## RhSn4 (P3121), at 1 GPa
DFT-HSE06 results
calculated band gap: 0.00 eV

## Ta₂O₅ (tantala) (C2/m), +2.4% uniaxial deformation along [001]
GW (G0W0@HSE06) results
calculated band gap: 5.61 eV
experimental value: unstrained Ta2O5 (phase not stated): band gap 3.9 eV